PBEsol on HSE06 geometries gives a nitrogen–hydrogen defect pair (N_O–Hᵢ) in hafnium silicate (HfSiO₄) (I4₁/amd) (charge +1, spin 1/2, about C1 symmetry, nucleus: H with 1 N at 1.03 Å and 1 Hf at 2.55 Å, part of the defect, 1.03 Å from the atom with the most spin) (remark: this charge is never the stable one) an A_iso(¹H) of -33.9 MHz, a ¹H dipolar hyperfine coupling T (A∥ = a_iso + 2T) of 21.6 MHz and an atomic spin population (Voronoi partitioning) of 0.028 electrons. r2SCAN + T-matrix and Boltzmann transport gives tungsten at the tin position (W_Sn) in tetragonal rutile tin dioxide (defect charge +2, conc. 1E20 cm-3, w/o free-carrier scattering, directional avg.) (remark: this method missed its lab check on dopants that give free carriers; the defect's scattering is probably a little low; the change in the bonds probably reaches beyond the atoms calculated) a lattice thermal conductivity κL at 300 K including only the force-constant perturbation of the defect of 35.5 W/(m·K). HSE06-D3//r2SCAN+rVV10 gives TiI4 adsorbed on bare Ge(100), with buckled dimers (p(2×2)) (coverage 0.78 per nm², intact) (remark: the same calculation in r2SCAN+rVV10 missed its lab check; the gap nearly closes, so it's sensitive to the cell and method) an adsorption energy E_ads (negative = exothermic) of -2.50 eV. r2SCAN+rVV10 predicts that the reaction O-Zr(C5H5)(NMe2)2* + H → O-Zr(C5H5)(NMe2)(NMeCH2)* + H2 (hydrogen abstraction by a radical; following O-H* + ZrCp(NMe2)3 → O-Zr(C5H5)(NMe2)2* + HNMe2; the grafted Zr is bonded to one O of the surface) on low-cristobalite SiO₂(101) carrying 4.9 single (Q³) SiOH groups per 100 Å² (A_cell = 1.63 nm²) (remark: not checked against measurements) has an activation energy from the adsorbed state of 0.00 eV, a barrier height measured from the separated reactants of -0.07 eV, a reverse barrier height measured from the adsorbed product state of 0.71 eV and an overall energy barrier including desorption (largest rise from any state to a subsequent one) of 0.05 eV. HISS gives Cu on Hf's site in monoclinic HfO2 (P21/c) (net spin 1 μB at charge 0 and 2 μB at charge -1, in a metastable form at charge 0) (remark: the same atoms are lower as another defect; may be a broken-symmetry spin state; the spin is unsure) a mass-weighted atomic displacement between the relaxed 0 and -1 charge states of 3.18 amu^½ Å and a maximum displacement of any atom between the q = 0 and q = -1 geometries of 0.13 Å. PBE0-D3(BJ)//ωB97X-D3(BJ) predicts that the gas-phase dissociative ionization e⁻ + ZnH(OiPr) → ZnH + OiPr⁺ (rearranged) + 2 e⁻ (remark: not checked against measurements) has a reaction threshold energy from thermochemistry at 0 K of 9.24 eV. transition-state theory on rev-vdW-DF2//r2SCAN+rVV10 gives the reaction [C5H7O2]* + Ru(EtCp)2 → EtCp* + [C5H7O2]Ru(EtCp) (Ru(EtCp)2 = bis(ethylcyclopentadienyl)ruthenium) at a full inhibitor layer of acetylacetone (enol) (bound by Hacac + NH2* → C5H7O2* + NH3; 3.4 per nm²), less one molecule per cell, on amorphous Si3N4 with 4.3 NH2 and 4.3 NH per nm² (1.16 nm² cell, gas at 10 Pa) (remark: not checked against measurements; from a constrained structure, not a true saddle; its edge-sharing tetrahedra may be unusually reactive; one patch of a glass that a learned potential made; the slab has a lower form; with estimated vibrations) a base-10 logarithm of the unimolecular rate constant from the adsorbed state in s⁻¹ at 250 °C of -48.6. PBE0-D3(BJ)//ωB97X-D3(BJ) predicts that gaseous SiH2(OH2) (name: aquadihydridosilicon) (remark: not checked against measurements) has an IP_vert of 7.97 eV, an adiabatic ionisation energy of 7.23 eV, an adiabatic electron affinity for forming the anion as weakly bound fragments of 1.08 eV and a VDE (fragmented anion, loosely held together) of 1.69 eV.